| Formula | Space group | System | observed | Functional | Remark | Result |
|---|---|---|---|---|---|---|
| Cr₃TiSi₄ | R3 | fixed Cr₃MnSi₄ cell | - | LAK | - | near-Fermi-level density of states (DOS, window half-width ≈ 0.2 eV) 0.475 states/eV per atom |
| PdAuSn₈ | C222 | -2.25% (001) biaxial strain, out-of-plane dimension fixed | - | rSCAN | - | near-Fermi-level density of states (DOS, window half-width ≈ 0.2 eV) 0.337 states/eV per atom |
| CoFe | Cmmm | uniaxial strain ε = +1.5% along [001] | unstrained Fe0.5Co0.5 (alloy): ordered moment 2.9 μB (for Fe, neutron diffraction) | rSCAN | - | near-Fermi-level density of states (DOS, window half-width ≈ 0.2 eV) 0.514 states/eV per atom; avg. Fermi velocity vF 5.544 10⁵ m/s; spin polarisation near the Fermi level -48.55 %; maximum atom-resolved spin moment 2.781 Bohr magnetons |
| MnRhNiSn | F4̄3m | - | - | RPBE | - | near-Fermi-level density of states (DOS, window half-width ≈ 0.2 eV) 0.795 states/eV per atom; avg. Fermi velocity vF 3.981 10⁵ m/s; spin polarisation near the Fermi level -35.32 %; maximum atom-resolved spin moment 3.951 Bohr magnetons |
| ScNbN₂Cl₂ | P6̄m2 | - | - | RPBE+SOC | - | near-Fermi-level density of states (DOS, window half-width ≈ 0.2 eV) 0.723 states/eV per atom |
| TiVO₄ | Cmmm | - | - | PBE | - | near-Fermi-level density of states (DOS, window half-width ≈ 0.2 eV) 0.483 states/eV per atom; spin polarisation near the Fermi level 99.63 %; maximum atom-resolved spin moment 0.771 Bohr magnetons |
| YbNi2SiGe | I4mm | +4.5% shear strain between [100] and [001] | - | PBE | doubtful | near-Fermi-level density of states (DOS, window half-width ≈ 0.2 eV) 0.609 states/eV per atom |
| Cu₂CoNi | I4̄m2 | - | - | PBE | - | near-Fermi-level density of states (DOS, window half-width ≈ 0.2 eV) 1.214 states/eV per atom; avg. Fermi velocity vF 2.199 10⁵ m/s; spin polarisation near the Fermi level -72.75 %; maximum atom-resolved spin moment 1.598 Bohr magnetons |